First-principles data

| Compound | System | Method | Remark | Result |
|---|---|---|---|---|
| amorphous indium gallium zinc oxide with an atomic ratio of In:Ga:Zn = 3:1:2 | O atom (neighbours Zn at 1.94 Å (which has 4 O), In at 2.08 Å (6 O), In at 2.21 Å (6 O), In at 2.28 Å (6 O); 2.69 Å from the defect) at interstitial H (charge -1; as H on metal; nearest metals In at 1.8 Å, Zn at 2.0 Å, Ga at 2.7 Å, In at 2.8 Å and Zn at 2.9 Å) | LAK ΔSCF on r2SCAN geometries | not checked against measurements; a learned potential made the glass; usually not the lowest form at this charge; includes a lasting rearrangement of the glass; without the cell's charged background, about 0.2 eV higher per unit of positive charge | XPS chemical shift ΔE$_b$ of the O 1s level relative to its mean in the defect-free film -0.51 eV |
| amorphous InGaZnO4 (cooled at 3 K/ps) | O atom (bonded to 2 In and 1 Ga; 3.47 Å from the defect) at interstitial H (charge +1; as a hydroxyl; nearest metals Ga at 2.4 Å, Zn at 2.5 Å, In at 2.9 Å, Zn at 3.0 Å and Ga at 3.3 Å) | HSE06 on r2SCAN geometries | such values missed their lab check; a learned potential made the glass | ¹⁷O C_Q 4.09 MHz |
| (SH + H)/Ge(100)-(2×1) with one pair on every dimer and all pairs oriented alike along the row | band of the Ge-H stretch of GeH bonded to three Ge (4 modes per cell) at the reacting site after the step S-H* + HfCl4 → S-HfCl3* + HCl, simulation cell of 1.3 nm² | PBEsol | the product may have lower forms | intensity-weighted average harmonic wavenumber 2038 cm⁻¹ |
| H-decorated O vacancy near the interface of amorphous Al$_2$O$_3$ on amorphous SiO$_2$ | distance from interface 1 into the amorphous SiO$_2$: 0.5 Å | HSE06 | one site in one model; a metastable level; the defect moves or rebonds away from this site; includes a wider rearrangement of the stack; an unsure charge correction; this method missed its lab check | thermodynamic charge-state transition energy (+1/0) measured from the valence band top of amorphous Al$_2$O$_3$ 4.76 eV |